DFT-HSE06 run on Pb7S5Se2 in C2/m, +3% biaxial strain in the (001) plane, other dimensions held finished: ⟨dNN⟩ = 3.050 Å, shortest S nearest-neighbour distance = 3.031 Å, longest S bond length in the first coordination shell = 3.105 Å
DFT-r2SCAN run on AgInSe2 in P4_2/m, ε_[100] = -1%, uniaxial (remark: doubtful) finished: hole eff. mass (directional harmonic avg.) = 0.834 m_0
SOGGA run on In4AlN4Sb in R3m, +2% (0001) biaxial strain finished: electronic DOS in a window of about ±0.2 eV centered on the Fermi energy = 0.157 states/eV per atom
DFT-PBEsol run on ZrPtO4 in I4_1md finished: bulk modulus B = 229 GPa
PET-MAD-S 1.6 (machine-learned potential) run on ordered BaS0.25Se0.75 in R-3m finished: lowest Γ-point phonon frequency excluding acoustic modes (imaginary reported as negative) = 48.65 cm⁻¹
GLLB-SC run on SrTiO3 in P4mm, on the lattice of BaTiO3 (remark: doubtful) finished: electron effective mass m* = 0.86 m_0; vs experimental value: SrTiO3 (phase not stated): electron mass = 4.9 m_e (5.3e+20 carriers per cm³, 4.2 K, density-of-states, all ellipsoids, n-type hydrogen-reduced, magnetic susceptibility)
SevenNet-l3i5 (machine-learned potential) run on Zr3Mo5 in Im-3m finished: mean atomic volume = 18 Å3/atom
DFT-PBEsol run on Ca2Ga2O5 in Ima2 finished: mean atomic volume = 12 Å3/atom